Calculated properties

We ran DFT (r2SCAN) on Fr3K(SeO3)2 [P-3m1] and found that its electrons per atom (filled shells, K 3p) is 6.0, its band centre from the valence band top (filled shells, K 3p) is -12.11 eV, its electrons per atom (filled shells, Se 4p) is 2.2, its band centre from the valence band top (filled shells, Se 4p) is -4.38 eV, its electrons per atom (filled shells, O 2p) is 5.0 and its band centre from the valence band top (filled shells, O 2p) is -1.93 eV.
We ran DFT (r2SCAN) on La2NiSi [Amm2] and found that its electrons per atom (filled shells, Si 3p) is 3.0 and its band centre from the Fermi level (filled shells, Si 3p) is -2.31 eV.
We ran r²SCAN+rVV10 on Rb2BaCdAs2 [Pmc21] and found that its electrons per atom (filled shells, Rb 4p) is 6.0, its band centre from the valence band top (filled shells, Rb 4p) is -12.28 eV, its electrons per atom (filled shells, Ba 5p) is 6.0, its band centre from the valence band top (filled shells, Ba 5p) is -13.01 eV, its electrons per atom (filled shells, Cd 4d) is 10 and its band centre from the valence band top (filled shells, Cd 4d) is -8.39 eV.
We ran DFT (r2SCAN) on W2MoCoB3 [Cmcm] and found that its electrons per atom (filled shells, W 5d) is 4.9, its band centre from the Fermi level (filled shells, W 5d) is -3.95 eV, its electrons per atom (filled shells, Mo 4d) is 5.2, its band centre from the Fermi level (filled shells, Mo 4d) is -3.87 eV, its electrons per atom (filled shells, Co 3d) is 7.9 and its band centre from the Fermi level (filled shells, Co 3d) is -2.44 eV.
When CoRuAlSi [Pmmm] is calculated with DFT (r2SCAN), the electrons per atom (filled shells, Si 3p) is 2.7 and the band centre from the Fermi level (filled shells, Si 3p) is -5.43 eV.
We ran r²SCAN+rVV10 on C2H8Li2N8O8 [C2/c] and found that its electrons per atom (filled shells, C 2p) is 1.9, its band centre from the valence band top (filled shells, C 2p) is -7.25 eV, its electrons per atom (filled shells, O 2p) is 4.8, its band centre from the valence band top (filled shells, O 2p) is -4.12 eV, its electrons per atom (filled shells, N 2p) is 2.9 and its band centre from the valence band top (filled shells, N 2p) is -5.29 eV.
When Sr2TiRuO6 [I4/m] is calculated with DFT (r2SCAN), the electrons per atom (filled shells, Ti 3d) is 2.1, the band centre from the Fermi level (filled shells, Ti 3d) is -4.99 eV, the electrons per atom (filled shells, Ru 4d) is 5.8, the band centre from the Fermi level (filled shells, Ru 4d) is -4.37 eV, the electrons per atom (filled shells, O 2p) is 5.0 and the band centre from the Fermi level (filled shells, O 2p) is -4.31 eV.
When Ca4InGa [C2/c] is calculated with DFT (r2SCAN), the electrons per atom (filled shells, Ga 4p) is 3.2 and the band centre from the Fermi level (filled shells, Ga 4p) is -1.26 eV.
We ran DFT (r2SCAN) on CrNi5As [P4/mmm] and found that its electrons per atom (filled shells, Cr 3d) is 5.1, its band centre from the Fermi level (filled shells, Cr 3d) is -2.32 eV, its electrons per atom (filled shells, Ni 3d) is 8.9, its band centre from the Fermi level (filled shells, Ni 3d) is -2.18 eV, its electrons per atom (filled shells, As 4s) is 1.6 and its band centre from the Fermi level (filled shells, As 4s) is -12.73 eV.
When CaScGa3 [Cmcm] is calculated with DFT (r2SCAN), the electrons per atom (filled shells, Sc 3d) is 1.7, the band centre from the Fermi level (filled shells, Sc 3d) is -1.38 eV, the electrons per atom (filled shells, Ga 4s) is 1.1, the band centre from the Fermi level (filled shells, Ga 4s) is -6.66 eV, the electrons per atom (filled shells, Ga 4p) is 2.6 and the band centre from the Fermi level (filled shells, Ga 4p) is -2.40 eV.
We ran DFT (r2SCAN) on La2Cu2Sn [Cmmm] and found that its electrons per atom (filled shells, Sn 5s) is 1.4, its band centre from the Fermi level (filled shells, Sn 5s) is -7.29 eV, its electrons per atom (filled shells, Sn 5p) is 2.9 and its band centre from the Fermi level (filled shells, Sn 5p) is -1.94 eV.
We ran DFT (r2SCAN) on Ba3Ga2N4 [C2/c] and found that its electrons per atom (filled shells, Ba 5p) is 5.9, its band centre from the valence band top (filled shells, Ba 5p) is -12.43 eV, its electrons per atom (filled shells, Ga 4s) is 0.9, its band centre from the valence band top (filled shells, Ga 4s) is -7.35 eV, its electrons per atom (filled shells, Ga 4p) is 1.1 and its band centre from the valence band top (filled shells, Ga 4p) is -2.96 eV.
When CaZn2 [P6/mmm] is calculated with DFT (r2SCAN), the electrons per atom (filled shells, Zn 3d) is 10 and the band centre from the Fermi level (filled shells, Zn 3d) is -7.32 eV.
We ran DFT (r2SCAN) on URu3B2 [P6/mmm] and found that its electrons per atom (filled shells, B 2p) is 2.3 and its band centre from the Fermi level (filled shells, B 2p) is -4.07 eV.
When Hf4Ru2In5 [P2/m] is calculated with DFT (r2SCAN), the electrons per atom (filled shells, In 5p) is 2.2 and the band centre from the Fermi level (filled shells, In 5p) is -3.00 eV.
When ZrMn10Si2 [P21] is calculated with DFT (r2SCAN), the electrons per atom (filled shells, Zr 4d) is 3.3, the band centre from the Fermi level (filled shells, Zr 4d) is -2.07 eV, the electrons per atom (filled shells, Mn 3d) is 5.7, the band centre from the Fermi level (filled shells, Mn 3d) is -3.01 eV, the electrons per atom (filled shells, Si 3p) is 3.4 and the band centre from the Fermi level (filled shells, Si 3p) is -4.22 eV.